Calculated properties

ilmenite cobalt titanate, (0001)-oriented surface / DFT (r2SCAN) / VBM depth below vacuum: 4.55 eV